Computed values

At the PBEsol level, La2Cu2SO3 (R-3m) (remark: doubtful: the cell and its end members may not have kept one structure) shows a formation energy referenced to the R-3m phases of LaCuO2 and LaCuS2 of 298.3 meV atom⁻¹.